Computed values

1. CaSnSe2 (Imma, #74): r2SCAN+rVV10 shear elastic modulus 31 GPa, elastic modulus 77 GPa
2. Nd2B2C2TeSe (Aea2, #41): r2SCAN+rVV10 shear elastic modulus 55 GPa, elastic modulus 132 GPa
3. CsTlZnB2O5 (P21/c): r2SCAN shear elastic modulus 8 GPa, elastic modulus 22 GPa
4. PaBeAl3C4 (Cm, #8): r2SCAN shear elastic modulus 94 GPa, elastic modulus 239 GPa
5. In2(CN2)3 (P321, #150): r2SCAN shear elastic modulus 26 GPa, elastic modulus 70 GPa
6. double perovskite cesium sodium indium chloride: r2SCAN+rVV10 shear elastic modulus 15 GPa, elastic modulus 38 GPa
7. NaSc3In2Se6 (Cmcm): r2SCAN shear elastic modulus 26 GPa, elastic modulus 65 GPa
8. CaPaBi2 (R-3m, #166): r2SCAN shear elastic modulus 28 GPa, elastic modulus 70 GPa
9. Na6BaTi8O20 (R-3, #148): r2SCAN+U shear elastic modulus 39 GPa, elastic modulus 103 GPa
10. CaAl2SiO6 (P21/c, #14): r2SCAN shear elastic modulus 84 GPa, elastic modulus 210 GPa
11. Ba2NiScGeO3 (P4/nmm): r2SCAN+rVV10 shear elastic modulus 44 GPa, elastic modulus 114 GPa
12. CsRbGd2O4 (Pmmn, #59): r2SCAN shear elastic modulus 42 GPa, elastic modulus 108 GPa
13. Pb2ThO4 (P4/nmm): r2SCAN+U shear elastic modulus 28 GPa, elastic modulus 68 GPa
14. YAsS (Pnma, #62): r2SCAN shear elastic modulus 60 GPa, elastic modulus 146 GPa
15. MnRh2Ga2Al2 (R-3m, #166): r2SCAN shear elastic modulus 70 GPa, elastic modulus 182 GPa
16. zirconium monosulfide (C2/m, #12): r2SCAN shear elastic modulus 59 GPa, elastic modulus 150 GPa